formula	system	theory	remark	spacing between cation layers 7 and 8 (counted from the polarization's positive face) [Å]
a free-standing (011) film of 8 cation layers cut from polar orthorhombic (Pca21) ZrO2	polar axis c, with 2 × (F⁻ added on the positive face and O replaced by F on the negative face) per 38 Å² cell	r²SCAN+rVV10	not checked against measurements; it may have no barrier to the lower form; only metastable	1.733